Computed values

Task: estimate the r2SCAN ΔSCF result for an O atom (of a hydroxyl; neighbours Ga at 1.83 Å (which has 4 O), Zn at 2.01 Å (4 O); H at 0.975 Å; 0.97 Å from the defect) at interstitial H (charge -1; as a hydroxyl; nearest metals Ga at 2.3 Å, Zn at 2.4 Å, In at 2.6 Å, Zn at 2.9 Å and In at 3.0 Å) in amorphous InGaZnO4 of low density (4.75 g/cm³) (remark: a learned potential made the glass; metals trap two of the electrons, and in HSE06 such forms are almost never as stable as charge +1; without the cell's charged background, about 0.2 eV higher per unit of positive charge).
Answer: EB(O 1s) − ⟨EB(O 1s, defect-free film)⟩ 1.33 eV

Task: estimate the HSE06 ΔSCF on r2SCAN+rVV10 geometries result for an O atom (bonded to H and C, and to Si of the surface) of intact adsorbed MeOH on p(2×2) asymmetric-dimer phase of clean Si0.5Ge0.5(100) (coverage 0.82 per nm²) (remark: not checked against measurements; one random arrangement of the alloy; less sure, as electrons probably drifted into a level that the hole pulls down).
Answer: O 1s core-electron binding energy shift (ΔCEBE) relative to O bonded to H and C in an isolated methanol molecule 0.59 eV

Q: What does r2SCAN ΔSCF give for an O atom (neighbours In at 2.07 Å (which has 6 O), In at 2.07 Å (5 O), In at 2.11 Å (6 O)) in amorphous In-Zn-O with In:Zn = 5:1 (defect-free, quenched sample 1) (remark: not checked against measurements; a learned potential made the glass)?
A: The EB(O 1s) − ⟨EB(O 1s, defect-free film)⟩ is -0.34 eV.

Q: What does HSE06 ΔSCF on r2SCAN geometries give for an O atom (neighbours Zn at 1.95 Å (which has 4 O), In at 2.02 Å (5 O), In at 2.04 Å (4 O); 2.39 Å from the defect) at an O vacancy (charge +2; the missing O was bonded to 3 In and 1 Zn; nearest metals In at 2.3 Å, Zn at 2.5 Å, In at 2.7 Å, In at 3.2 Å and In at 3.3 Å) in amorphous In-Zn-O with In:Zn = 1:2 (remark: not checked against measurements; a learned potential made the glass; without the cell's charged background, about 0.2 eV higher per unit of positive charge)?
A: The EB(O 1s) − ⟨EB(O 1s, defect-free film)⟩ is 0.28 eV.

Task: estimate the PBEsol ΔSCF on r2SCAN geometries result for a vacancy of O next to a vacancy of O in alpha-quartz SiO2 (P3221) (charge +2, atom: O with 3 Si at 1.77 to 1.81 Å, 1.8 Å from the defect) (remark: such values missed their lab check; an unsure alignment).
Answer: ΔBE(O 1s) vs. defect-free bulk 3.42 eV

Q: What does r2SCAN ΔSCF on HSE06 geometries give for an O atom (bonded to 2 Si at 1.60 to 1.70 Å with an angle of 152°; 2.3 Å from the defect's centre; 1.0 Å into the amorphous SiO2 from the Si/SiO2 interface at the channel's upper face) at interstitial H (charge -1; 0.9 Å into the amorphous SiO2 from the Si/SiO2 interface at the channel's upper face) in a stack of HfO2/SiO2/(001) Si heterostructure (remark: atoms' shifts narrowly missed their lab check; one small model of the interface)?
A: The O 1s core-level shift relative to the mean binding energy inside the defect-free amorphous SiO2 on the channel's upper face is -1.70 eV.

Task: estimate the r2SCAN ΔSCF on r2SCAN+rVV10 geometries result for an O atom (bonded to N) of intact adsorbed NO on bare Ir(111) surface (coverage 0.98 per nm²) (remark: not checked against measurements).
Answer: shift in O 1s core ionisation energy (binding energy plus adsorbate-free surface work function) relative to oxygen attached to 2 H in H2O gas -3.89 eV, initial-state O 1s CLS vs O bonded to 2 H in H2O(g), after adding Φ of the adsorbate-free surface 2.24 eV and final-state (FS) term of the O 1s CLS (ref. O bound to 2 H in H2O gas, adsorbate-free surface WF added) -6.13 eV

Task: estimate the HSE06 ΔSCF result for an O atom (bonded to 2 Si at 1.61 to 1.62 Å with an angle of 137°; 4.0 Å from the defect's centre; 2.1 Å into the amorphous SiO2 from the SiO2/HfO2 interface nearest the channel's upper face) at interstitial H (charge -1; 2.2 Å into the amorphous SiO2 from the Si0.75Ge0.25/SiO2 interface at the channel's upper face) in a stack of HfO2/SiO2/Si0.75Ge0.25(001) (channel strained to Si) (remark: atoms' shifts narrowly missed their lab check; one small model of the interface; the alloy is an ordered stand-in; includes a wider rearrangement of the stack; atoms move off their sites).
Answer: O 1s core-level shift relative to the mean binding energy inside the defect-free amorphous SiO2 on the channel's upper face -0.03 eV